Simulation summary

## gaseous PH2(NiPr2), name: (diisopropylamino)phosphine
binary-encounter-Bethe (BEB) theory on Hartree-Fock orbitals with an ωB97M-V threshold results
remark: not checked against measurements
total electron-impact ionization cross section at 70 eV: 22.1 Å²
total electron-impact ionization cross section at 100 eV: 21.4 Å²
total electron-impact ionization cross section at 200 eV: 16.9 Å²
total electron-impact ionization cross section at 500 eV: 9.81 Å²
total electron-impact ionization cross section at 1000 eV: 5.92 Å²